Task: estimate the r²SCAN result for the (013) Sr5Rh14B10 surface [Fmmm, No. 69].
Answer: surface formation energy 1.7 J m-2

Q: What does r²SCAN give for the (0001) Ag3Al surface [R3, No. 146]?
A: The surface formation energy is 1.1 J m-2.

Q: What does r²SCAN give for the (101) CaAl2SiN4 surface [I-42m, No. 121]?
A: The surface formation energy is 2.0 J m-2.

Task: estimate the r²SCAN result for the (11-22) surface of Sr4Cd3Si5 [P63/mmc].
Answer: surface formation energy 0.8 J m-2

Q: What does r²SCAN give for the (103) Sc2IrIn surface [P4/mmm, No. 123] (remark: perhaps lowered by a distortion)?
A: The surface formation energy is 1.2 J m-2.

Q: What does r²SCAN+rVV10 give for the (10-11) K4BeP2 surface [R-3m, No. 166]?
A: The surface formation energy is 0.3 J m-2.

Task: estimate the r²SCAN result for the (101) surface of Ag2MgGeTe4 [I-4].
Answer: surface formation energy 0.3 J m-2

Q: What does r²SCAN give for the (110) MnV2O5 surface [Cmcm, No. 63]?
A: The surface formation energy is 0.9 J m-2.

Q: What does r²SCAN+rVV10 give for the (100) B1 TiC surface?
A: The surface formation energy is 2.1 J m-2.
Experiment gives TiC (Fm-3m) a mean surface energy of 1.19 J/m² (polycrystal).

Q: What does r²SCAN+rVV10 give for the (10-2) Li2ZnGeO4 surface [Pc, No. 7]?
A: The surface formation energy is 1.3 J m-2.

Q: What does GGA-PBEsol give for the (103) KBaCu2Te4 surface [I4mm, No. 107]?
A: The surface formation energy is 0.4 J m-2.

Q: What does r²SCAN give for the (001) NdFe2Al surface [Pmma, No. 51]?
A: The surface formation energy is 0.9 J m-2.

Task: estimate the r²SCAN+rVV10 result for the (31-1) PbNd2Si2Se8 surface [Cc, No. 9].
Answer: surface formation energy 0.4 J m-2

Q: What does r²SCAN give for the (105) Sc3CO2 surface [Immm, No. 71]?
A: The surface formation energy is 1.4 J m-2.

Task: estimate the r²SCAN result for the (11-28) Sc2BiSe surface [P6_3/mmc, No. 194].
Answer: surface formation energy 0.8 J m-2

Task: estimate the r²SCAN result for the (111) CaLa2O4 surface [Cmce, No. 64] (remark: perhaps lowered by a distortion).
Answer: surface formation energy 0.8 J m-2

Task: estimate the r²SCAN result for the (01-11) Fe2Ga3 surface [P-3m1, No. 164].
Answer: surface formation energy 1.4 J m-2

Task: estimate the r²SCAN result for the (0001) Ta2Ni3Ga surface [P6_3/mmc, No. 194].
Answer: surface formation energy 2.3 J m-2

Q: What does r²SCAN give for the (011) LaYO3 surface [Ibca, No. 73]?
A: The surface formation energy is 1.1 J m-2.

Task: estimate the r²SCAN result for the (110) pyrochlore Mn2Sc2O7 surface.
Answer: surface formation energy 1.5 J m-2

Task: estimate the r²SCAN+rVV10 result for the (10-12) surface of Ta2Be3Zn [P63/mmc].
Answer: surface formation energy 3.1 J m-2

Q: What does r²SCAN give for the (20-25) surface of Fe7Pt6 [R-3m]?
A: The surface formation energy is 2.0 J m-2.

Task: estimate the r²SCAN result for the (001) Ca2Sc2Sn2O surface [I4/mmm, No. 139].
Answer: surface formation energy 0.5 J m-2

Q: What does r²SCAN give for the (101) BaAu3Cd2 surface [Pnma, No. 62]?
A: The surface formation energy is 0.6 J m-2.

Task: estimate the r²SCAN result for the (210) ordered Cd0.8Zn0.2O surface [I-4, No. 82].
Answer: surface formation energy 0.9 J m-2

Q: What does r²SCAN give for the (10-1) Sr2GeS4 surface [P2_1/m, No. 11]?
A: The surface formation energy is 0.3 J m-2.

Task: estimate the r²SCAN result for the (201) surface of Sc3TaN4 [Cmmm].
Answer: surface formation energy 1.5 J m-2

Task: estimate the r²SCAN+rVV10 result for the (10-11) RbCd4P3 surface [R-3m, No. 166].
Answer: surface formation energy 0.6 J m-2

Q: What does DFT-LDA give for the (112) ordered HgSe0.5S0.5 surface [P-4m2, No. 115]?
A: The surface formation energy is 0.3 J m-2.

Q: What does r²SCAN give for the (102) surface of NaCd2InTe4 [I-42m]?
A: The surface formation energy is 0.3 J m-2.

Task: estimate the r²SCAN result for the (101) Ba2PdGa7 surface [P-4m2, No. 115].
Answer: surface formation energy 0.9 J m-2

Task: estimate the r²SCAN result for the (001) Ca2ScPt7As3 surface [I-4m2, No. 119].
Answer: surface formation energy 1.1 J m-2